DFT results

When MoTaC₂ (space group P4/mmm) (fixed TaNbC₂ cell) is calculated with PW91, the density of states within about 0.2 eV of the Fermi energy is 0.500 states/eV per atom and the average band velocity magnitude at E_F is 6.411 10⁵ m/s.
When Mn₂OS (space group P2₁/m) (-0.8% biaxial strain parallel to (100)) is calculated with GGA-PBE, the calculated direct band gap is 0.244 eV.